Calculated properties

r2SCAN+rVV10 run on C₂H₆Br₅SeTa (#36), +1.6% biaxial strain in the (100) plane (remark: doubtful) finished: average electron effective mass = 3.80 m_e
r2SCAN+D3(BJ) run on C₁₂H₃₂N₂S₉ (#5) (remark: doubtful) finished: average electron effective mass = 5.36 m_e
HSE06+D3 run on HfS3 (P21/m), +1.5% uniaxial strain along [100] finished: average electron effective mass = 0.59 m_e
r²SCAN run on Hf2ZrGeO8 (Pm) finished: average electron effective mass = 0.62 m_e
r²SCAN run on anti-K2NiF4-type Bi₂Ca₄O, +1% uniaxial strain along [100] finished: average electron effective mass = 0.24 m_e
rVV10 run on dolomite CaMgC2O6 (R-3) finished: average electron effective mass = 1.85 m_e
r²SCAN run on Al₄InN₄As (#82) finished: average electron effective mass = 0.23 m_e
r²SCAN run on AlInO₃ (#161) finished: average electron effective mass = 0.31 m_e
r2SCAN+rVV10+SOC run on C₁₀H₈N₂ (#14) finished: average electron effective mass = 4.06 m_e
r²SCAN run on Ge5Si2 (R3m), at 1.5 GPa finished: average electron effective mass = 0.25 m_e
GGA-PBEsol run on Ta₂InAlO₈ (#8) (remark: doubtful) finished: average electron effective mass = 1.70 m_e
GGA-PBEsol run on Hf₂PbBaO₆ (#25), +4.5% shear strain between [001] and [010] finished: average electron effective mass = 0.95 m_e
GGA-PBEsol run on TlLi₂ICl₂ (#121) finished: average electron effective mass = 0.46 m_e
rVV10 run on C₁₄H₈Se₂ (#14), +1% biaxial strain in the (100) plane finished: average electron effective mass = 2.11 m_e
r2SCAN+D3(BJ) run on C₂H₆Se₆ (#14) finished: average electron effective mass = 1.49 m_e
GLLB-SC run on SnCdK₂I₆ (#146) finished: average electron effective mass = 0.37 m_e
r²SCAN run on Cs₂SiF₆ (#225), on the lattice of Cs2RuF6 finished: average electron effective mass = 0.52 m_e
rVV10 run on C6H4ClNO (P21), at 1 GPa (remark: doubtful) finished: average electron effective mass = 4.88 m_e
r2SCAN+D3(BJ) run on C₈H₅ClN₄ (#2), +1% biaxial strain in the (001) plane, other dimensions held (remark: doubtful: a control may not isolate what it is meant to, or may not be quite as described) finished: average electron effective mass = 2.38 m_e
HSE run on zinc-blende CdS, +1.5% shear strain between [110] and [001] finished: average electron effective mass = 0.17 m_e; vs experimental value: unstrained CdS (phase not stated): electron mass 0.2 m_e (isotropic)
HSE run on BePbSTe (#119) (remark: doubtful) finished: average electron effective mass = 0.31 m_e
GGA-PBEsol run on TlZnSbBr6 (P312), on the lattice of TlCdSbBr6 (remark: doubtful) finished: average electron effective mass = 0.66 m_e
r2SCAN+rVV10 run on CdLi₂Te₂ (#11), at 0.5 GPa finished: average electron effective mass = 0.33 m_e
r²SCAN run on LiK₂Rb₃Sb₂ (#166) finished: average electron effective mass = 0.18 m_e